r2SCAN run on Mg2Rh3Te (P-3m1) finished: mean Bader charge (Mg) = 1.60 e, mean Bader charge (Rh) = -1.09 e, mean Bader charge (Te) = 0.07 e
r2SCAN run on TaNb2Rh5 (Pbam) finished: mean interband ε2 from 800 to 2500 nm = 50